Simulation summary

- α-cristobalite SiO2(101) with a single-silanol density of 4.9 nm⁻², band of the O-H stretch of hydrogen-bonded OH bonded to Si (the higher in wavenumber of 2 such; one mode per cell) at the reacting site after the step Si-O-H* + HfCl4 → Si-O-HfCl3* + HCl (earlier: SiCl4 binds at O-H and loses Cl as HCl, then H2O replaces the grafted group's Cl with OH, releasing HCl (three times)), computational cell 1.6 nm² in area: r²SCAN+rVV10 (remark: such values missed their lab check in r2SCAN+rVV10; the product may have lower forms; rough for a hydrogen-bonded group) anharmonic vibrational frequency in the Morse approximation 3343 1/cm